Computed values

* HfGeSi2O8 in C222: SevenNet-l3i5 (machine-learned potential) formation energy -2.42 eV per atom